{"compound": "Ir(111), with a quarter layer of O in fcc hollows (2×2)", "system": "reacted AlH3(NMe3) (split into C3H11AlN (on Ir and O) and H (on Ir)), coverage 0.98 per nm²", "method": "r²SCAN on r²SCAN+rVV10 geometries", "remark": "other products may be lower", "work function with the adsorbate present [eV]": 3.46}
{"compound": "the intermediate in the aqueous cleavage of the Si-Si bond of Si(SiH3)3-SiH3 (a cluster model of silicon) by acid hydrolysis with H3O⁺", "system": "3 further explicit waters, etchant at 1 mol/L, dissociative path; at this point: with the bond broken and nothing in its place", "method": "ωB97M-V/SMD//B3LYP-D4", "WBI of the Si–Si bond to the leaving group": 0.18, "intrinsic atomic orbital (IAO) charge on the Si center [e]": 0.17, "IAO charge on the leaving Si [e]": 0.80}
{"compound": "amorphous oxide with a metal composition of In:Ga:Zn = 1:2:1", "system": "Ga atom (bonded to 4 O; 3.93 Å from the defect) at interstitial H (charge +1; as a hydroxyl; nearest metals Ga at 2.4 Å, Ga at 2.5 Å, In at 2.6 Å, Ga at 2.7 Å and In at 3.0 Å)", "method": "LAK on r²SCAN geometries", "remark": "such values missed their lab check; a learned potential made the glass", "quadrupole interaction constant C_Q of the ⁷¹Ga nucleus [MHz]": 14.5}
{"compound": "Si cluster model SiH(SiH₃)F-H undergoing Si-H oxidation by H₂O₂ in water", "system": "reactants plus 3 explicit H2O, etchant conc. 1 M, multistep oxidative route", "method": "ωB97M-V/SMD//B3LYP-D4", "remark": "this method missed its lab check; the change with temperature is unreliable", "maximum Gibbs energy rise from the reactants or any minimum to a later transition state at 80 °C [kJ mol⁻¹]": 123.1, "log10 k (Eyring, per bond, k in s⁻¹, 80 °C, 1 M etchant)": -5.3}
{"compound": "amorphous Ga-Zn oxide (Ga:Zn = 5:1)", "system": "Ga atom (neighbours O at 1.83, 1.84, 1.86 and 1.87 Å; nearest metal Ga at 3.06 Å; 2.59 Å from the defect) at interstitial H (charge 0; as unbonded H; nearest metals Zn at 2.4 Å, Ga at 2.6 Å, Ga at 2.7 Å, Ga at 2.7 Å and Ga at 2.8 Å)", "method": "LAK on r²SCAN geometries", "remark": "a learned potential made the glass; this form is never the stable one in HSE06", "s-projected atomic spin population (PAW sphere) [electrons]": -0.003, "on-site p spin magnetisation within the PAW radius [electrons]": -0.003, "local d spin magnetization in the PAW sphere [electrons]": 0.001}
{"compound": "pristine TiN(100)", "system": "C atom (in C4H10AlO; bonded to H, O and 2 C) of the adsorbed product of the step AlMe2(OiPr) → AlMe(OiPr)* + Me*, coverage 0.86 × 10¹⁴ cm⁻²", "method": "r²SCAN ΔSCF on r²SCAN+rVV10 geometries", "remark": "not checked against measurements; the program warned about the relaxation's electronic state; the product may have lower forms", "initial-state part of the C 1s shift (relative to C bonded to H, O and 2 C in gaseous AlMe2(OiPr), after adding the adsorbate-free surface's work function) [eV]": 0.28}
{"compound": "HZO", "space_group": "P1̄, No. 2", "system": "Fᵢ defect, ordered phase of the alloy", "method": "hybrid DFT (HSE06)", "remark": "a lower state may be missing; the host's gap may be too narrow; the guest may have taken a host atom's site; this method missed its lab check", "transition level (3+/1+) above Ev [eV]": 0.74, "transition level (3+/1+) below Ec [eV]": 4.71}
{"compound": "SiH₂I₂ adsorbate on a clean MgO(100) substrate", "system": "0.71 intact molecules per nm²", "method": "r²SCAN+rVV10", "surface deformation energy [eV]": 0.97, "deformation energy of the adsorbate [eV]": 2.50, "interaction energy of the deformed adsorbate and surface [eV]": -4.94, "dispersion component of the adsorption energy from the nonlocal correlation functional [eV]": -0.39, "adsorption ΔZPE [eV]": 0.05, "highest harmonic vibrational frequency of the adsorbate [cm-1]": 2076}